Calculated properties

When Hg2Zn3S5 (space group #44) is calculated with HSE, the mean atomic volume is 22.2 Å^3/atom.
When YFePdSi2 (space group #119) is calculated with GGA-PBEsol, the mean atomic volume is 15.4 Å^3/atom.
We ran r²SCAN+D3(BJ) on Hf3TaS2Te5Se (space group #6) and found that its mean atomic volume is 27.3 Å^3/atom.
When NaSc2NbN4 (space group Fmm2) is calculated with HSE, the mean atomic volume is 11.5 Å^3/atom.